First-principles data

| crystal | space group | theory | result |
|---|---|---|---|
| tetragonal BaCu2SiS4 | I-42m | mBJ | calculated band gap Eg 1.8 eV |
| orthorhombic Ti2MoAl5 | Pmmm | PBEsol+DMFT | highest long-lived on-site d-electron moment in the paramagnetic (PM) phase 0.211 μ_B; largest instantaneous d-shell moment m_inst 1.744 μ_B; quasi-particle mass in units of the bare band mass 1.144 |
| Na2MoO2Se2 | C2/c | r2SCAN | volume per atom 23 Å³ per atom |
| trigonal PbGe2SeTe2 | P3m1 | HSE06 | calculated band gap Eg 0.9 eV |